DFT results

reaction NbCp(CO)* → Nb(Cp)* + CO* on Si-terminated NbSi2(10-12) by optB88-vdW//rev-vdW-DF2 (remark: the same calculation in rev-vdW-DF2 missed its lab check; the surface itself rearranges; no saddle, as the path falls straight to the products) → energy barrier of the proposed pathway from the adsorbed reactant 0.36 eV
the reaction Al(CH3)3F* → Al(CH3)2F* + CH3* on Al/Ir-terminated IrAl(110) by rev-vdW-DF2 (remark: this method missed its lab check; no saddle was found on the path) → energy barrier of the proposed pathway from the adsorbed reactant 0.01 eV